Calculated properties

Crystal	Space group	Functional	Result
AlSc6Te2	P-62m, No. 189	r2SCAN	average Sc Bader charge 1.15 e; average Al Bader charge -3.08 e; average Te Bader charge -1.91 e
Fe3La2Ni	R-3m, No. 166	r2SCAN	number of 5d electrons per lanthanum atom in filled states 2.7; La 5d-band center vs. EF (occupied states) -2.16 eV; number of 4f electrons per lanthanum atom in filled states 0.2; La 4f-band center vs. EF (occupied states) -1.43 eV; number of 3d electrons per nickel atom in filled states 8.8; Ni 3d-band center vs. EF (occupied states) -1.85 eV
NbRuIrPt	Pmmm	r2SCAN	reflectance (λ = 450 nm) 65 %; reflectance (λ = 550 nm) 64 %; reflectance (λ = 633 nm) 64 %; reflectance (λ = 650 nm) 64 %
FePt6Sn	P4/mmm, No. 123	r2SCAN	number of 3d electrons per iron atom in filled states 6.3; Fe 3d-band center vs. EF (occupied states) -4.41 eV; number of 5d electrons per platinum atom in filled states 9.0; Pt 5d-band center vs. EF (occupied states) -3.52 eV; number of 5s electrons per tin atom in filled states 1.4; Sn 5s-band center vs. EF (occupied states) -8.15 eV
AgAu2Pd5	Pbam, No. 55	r2SCAN	perceptual lightness L* 82; a* value 1; b* 5; C* (CIELAB color) 5
Co2Fe3Ir3	Pmmm, No. 47	r2SCAN	iron 3d density of states at the Fermi energy per eV per iron atom 0.45; cobalt 3d density of states at the Fermi energy per eV per cobalt atom 0.42; iridium 5d density of states at the Fermi energy per eV per iridium atom 0.63
MgPd6W	P4/mmm, No. 123	r2SCAN	calculated E_gap 0.00 eV
MgIrB	P-6m2	r2SCAN	average volume per atom 14.2 Å^3/atom
K5AgO2S	P4/mmm	r2SCAN+rVV10	density-of-states mass of conduction electrons 2.0 m₀; NC (300 K) 7.2e+19 cm^-3; energy separation between the two lowest conduction bands 1.75 eV; valence-band hole effective mass 3.2 m₀; valence band DOS mass 7.1 m₀; Nv at 300 K 4.7e+20 cm^-3
BaO3Sr2	Immm, No. 71	r2SCAN	E(VB) − E(VB−1) 0.26 eV
CeNa3S6Y2	C2/m, No. 12	r2SCAN	avg. Bader vol. (Na) 9.5 Å^3; avg. Bader vol. (Ce) 20.0 Å^3; avg. Bader vol. (Y) 14.5 Å^3; avg. Bader vol. (S) 33.9 Å^3
gamma-Cu3Sn	Fm-3m, No. 225	r2SCAN	absorption cross section per particle volume (C_abs/V) for a small sphere immersed in water, 400 to 700 nm 13 μm²/μm³; absorption cross section per particle volume (C_abs/V) for a small sphere immersed in water, 700 to 1350 nm 7.7 μm²/μm³